{"formula": "a-Se0.81Ge0.19", "xc": "r2SCAN with HSE06's shift", "remark": "a learned potential made the glass; this method failed a lab check: Tauc gap, between like materials", "theoretical Tauc gap [eV]": 1.74}
{"formula": "a-Al0.67Zr0.27Nb0.06O1.7", "xc": "r2SCAN with HSE06's shift", "remark": "a learned potential made the glass", "theoretical Tauc gap [eV]": 4.73, "refractive index (633 nm)": 1.894}
{"formula": "a-As0.41Te0.401S0.189", "xc": "a learned potential", "mass density [g cm⁻³]": 4.770, "total atom concentration [atoms/nm³]": 32.66, "average number of nearest neighbors per atom": 2.51}
{"formula": "amorphous Zr46La21Si17Ba16 oxynitride with 39% N", "xc": "r2SCAN+rVV10", "remark": "a learned potential made the glass", "mass density [g cm⁻³]": 5.255, "Young's modulus of elasticity [GPa]": 91.5, "mean number of nearest neighbours around a cation": 5.77, "average distance between bonded atoms [Å]": 2.324, "formation energy [eV per atom]": -2.70}
{"formula": "a-Sn0.67In0.25Si0.08O1.88", "xc": "r2SCAN with HSE06's shift", "remark": "a learned potential made the glass", "theoretical Tauc gap [eV]": 2.34, "refractive index (633 nm)": 2.038}
{"formula": "amorphous In20Ge13Sb8Se59", "xc": "r2SCAN+rVV10", "remark": "a learned potential made the glass", "mass density [g cm⁻³]": 5.152, "Young's modulus of elasticity [GPa]": 27.1, "average number of nearest neighbors per atom": 3.19, "average distance between bonded atoms [Å]": 2.608, "formation energy [eV per atom]": -0.379}
{"formula": "Mo0.78Cu0.17Si0.05 metallic glass", "xc": "DFT (r2SCAN)", "remark": "a learned potential made the glass", "mass density [g cm⁻³]": 9.523, "average number of nearest neighbors per atom": 12.6, "average distance between bonded atoms [Å]": 2.810, "formation energy [eV per atom]": 0.284}
{"formula": "a-Zr0.63Hf0.26Ge0.11Ox", "xc": "r2SCAN+rVV10", "remark": "a learned potential made the glass", "mass density [g cm⁻³]": 6.413, "Young's modulus of elasticity [GPa]": 134, "mean number of nearest neighbours around a cation": 6.35, "average distance between bonded atoms [Å]": 2.102, "formation energy [eV per atom]": -3.47}
{"formula": "a-Te0.44As0.32Ge0.24", "xc": "r2SCAN with HSE06's shift", "remark": "a learned potential made the glass", "refractive index (1550 nm)": 4.309}
{"formula": "a-Te0.51Sb0.18Ge0.16As0.15", "xc": "DFT (r2SCAN)", "remark": "a learned potential made the glass", "static dielectric constant ε_0": 32.6}
{"formula": "a-Se0.56Ge0.35As0.09", "xc": "r2SCAN with HSE06's shift", "remark": "a learned potential made the glass", "refractive index (1550 nm)": 2.843}
{"formula": "a-Hf0.75Zr0.19Al0.06O1.97", "xc": "DFT (r2SCAN)", "remark": "a learned potential made the glass", "static dielectric constant ε_0": 19.5}
{"formula": "Fe0.57B0.2P0.13Co0.1 metallic glass", "xc": "DFT (r2SCAN)", "remark": "a learned potential made the glass", "mass density [g cm⁻³]": 7.013, "average number of nearest neighbors per atom": 11.6, "average distance between bonded atoms [Å]": 2.435, "formation energy [eV per atom]": -0.0879}
{"formula": "Fe0.42B0.33Co0.25 metallic glass", "xc": "DFT (r2SCAN)", "remark": "a learned potential made the glass", "mass density [g cm⁻³]": 7.393, "average number of nearest neighbors per atom": 11.9, "average distance between bonded atoms [Å]": 2.374, "formation energy [eV per atom]": -0.0268}
{"formula": "a-Ti0.69Hf0.25Al0.06O1.97", "xc": "DFT (r2SCAN)", "remark": "a learned potential made the glass", "static dielectric constant ε_0": 26.8}
{"formula": "a-Te0.65Si0.18Ge0.17", "xc": "r2SCAN with HSE06's shift", "remark": "a learned potential made the glass", "refractive index (1550 nm)": 3.569}
{"formula": "a-Se0.525Sb0.24Ga0.12As0.115", "xc": "r2SCAN+D3", "remark": "a learned potential made the glass", "theoretical band gap E_g excluding band-tail states [eV]": 1.56}
{"formula": "amorphous Al76Hf24 oxide", "xc": "DFT (r2SCAN)", "remark": "a learned potential made the glass", "static dielectric constant ε_0": 11.0}
{"formula": "a-Te0.63Sb0.19Si0.18", "xc": "r2SCAN+rVV10", "remark": "a learned potential made the glass", "mass density [g cm⁻³]": 5.109, "Young's modulus of elasticity [GPa]": 19.8, "average number of nearest neighbors per atom": 2.62, "average distance between bonded atoms [Å]": 2.698, "formation energy [eV per atom]": 0.0120}
{"formula": "a-Hf0.59Y0.35Ti0.06O1.82", "xc": "r2SCAN+rVV10", "remark": "a learned potential made the glass", "mass density [g cm⁻³]": 7.718, "Young's modulus of elasticity [GPa]": 142, "mean number of nearest neighbours around a cation": 6.36, "average distance between bonded atoms [Å]": 2.172, "formation energy [eV per atom]": -3.77}
{"formula": "a-S0.58Se0.24Ge0.18", "xc": "DFT (r2SCAN)", "remark": "a learned potential made the glass", "static dielectric constant ε_0": 6.28}
{"formula": "a-Zr0.54Ta0.34Sc0.12O2.11", "xc": "DFT (r2SCAN)", "remark": "a learned potential made the glass", "static dielectric constant ε_0": 21.0}
{"formula": "a-Te0.44Ge0.32As0.24", "xc": "r2SCAN with HSE06's shift", "remark": "a learned potential made the glass", "refractive index (1550 nm)": 4.418}
{"formula": "amorphous Zn43In33Sn24 oxide", "xc": "DFT (r2SCAN)", "remark": "a learned potential made the glass", "static dielectric constant ε_0": 15.2}